r2SCAN+rVV10 predicts that an I atom (bonded to C, and to Zr of the surface) of intact adsorbed EtI on monoclinic ZrO₂(1̄11) hydroxylated to 4.5 bridged OH groups/nm² (coverage 0.75 × 10¹⁴ cm⁻²) has a r(I-C) of 2.17 Å, an adsorbate–surface I–Zr bond length of 3.24 Å and a vertical position with respect to the top non-H surface atom prior to adsorption of 1.6 Å.